First-principles data

compound, symmetry, functional, remark, result
Ni3PtSiGe3, No. 6, r2SCAN, -, calculated density 9.305 g/cm³; average nearest-neighbour interatomic distance 2.354 Å; cell parameter a 5.368 Å; b 3.481 Å; c 5.894 Å; cell angle beta (conventional cell) 90.11 degrees
Pd4Cu5Sn3, P3m1, PBEsol, -, calculated density 10.29 g/cm³; average nearest-neighbour interatomic distance 2.652 Å; cell parameter a 4.375 Å; c 10.70 Å; mean first-shell distance at the Pd site 2.745 Å
NbHfY2O7, No. 8, PBE, -, calculated density 6.122 g/cm³; average nearest-neighbour interatomic distance 2.082 Å; cell parameter a 27.83 Å; b 3.954 Å; c 5.535 Å; cell angle beta (conventional cell) 91.39 degrees
NaAgHI, No. 99, PBE, -, calculated density 4.423 g/cm³; average nearest-neighbour interatomic distance 2.496 Å; cell parameter a 4.077 Å; mean Ag-site bond distance (CN = 4) 2.880 Å
NbVS4, No. 10, PBEsol, -, calculated density 4.372 g/cm³; average nearest-neighbour interatomic distance 2.345 Å; cell parameter a 5.298 Å; b 3.229 Å; c 6.042 Å; cell angle beta (conventional cell) 90.38 degrees
TiNb5N6, Cmmm, r2SCAN, -, calculated density 7.821 g/cm³; average nearest-neighbour interatomic distance 2.160 Å; cell parameter a 4.365 Å; b 13.19 Å; c 4.400 Å; mean Ti-site bond distance (CN = 6) 2.158 Å
CrGa2O4, Fd-3m, PBE, not the ground state, calculated density 5.449 g/cm³; average nearest-neighbour interatomic distance 2.033 Å; cell parameter a 8.540 Å; mean Cr-site bond distance (CN = 4) 2.033 Å
InGaN2, No. 12, PBEsol, -, calculated density 7.974 g/cm³; average nearest-neighbour interatomic distance 2.172 Å; cell parameter a 10.42 Å; b 3.141 Å; c 5.492 Å; cell angle beta (conventional cell) 100.1 degrees